{"formula": "tungsten diphosphide", "sg": "C2/m", "case": "neutral vacant P site (6-fold site), tungsten-rich, 36 atoms/cell", "xc": "HSE06", "remark": "doubtful: it includes the strain energy of another functional's geometry", "formation enthalpy [eV]": 2.17}
{"formula": "Ta₄N₅", "sg": "I4/m", "case": "B at the N position (5-fold site), site fraction 1/20", "xc": "r²SCAN+SOC", "electronic DOS in a window of about ±0.4 eV centered on the Fermi energy [states/eV per atom]": 0.174}
{"formula": "Cd2Zn3STe4", "sg": "R3m", "case": "(11-20) surface, 4.3 Å film", "xc": "PET-OMAD-S (machine-learned potential)", "surface energy γ [J m-2]": 0.18}
{"formula": "HfNi₂B₂", "sg": "I4/mmm", "case": "(100) face, 6.8 Å slab", "xc": "r2SCAN", "vacuum work function [eV]": 4.50}
{"formula": "Ta2Ni2GeSi", "sg": "Pmc21", "case": "(110) surface, 9.8 Å film", "xc": "HSE06", "remark": "doubtful: it includes the strain energy of another functional's geometry", "surface energy γ [J m-2]": 2.80}
{"formula": "Rb₂CuF₅", "sg": "P4/mmm", "case": "neutral interstitial Cu, periodic cell with 32 atoms", "xc": "LC-ωPBE", "remark": "doubtful", "calculated widest band gap in the vicinity of the Fermi level [eV]": 7.847}
{"formula": "ordered PbSe₀.₆Te₀.₄", "sg": "Immm", "case": "(010) face, 12.5 Å slab", "xc": "SCAN+rVV10", "remark": "doubtful: it includes the strain energy of another functional's geometry", "surface energy γ [J m-2]": 0.26}
{"formula": "GaAl6Sb7", "sg": "R3m", "case": "neutral Ga-on-Sb antisite (site 2 of 7), 42-atom cell", "xc": "HSE06", "calculated HOMO-LUMO gap [eV]": 0.000}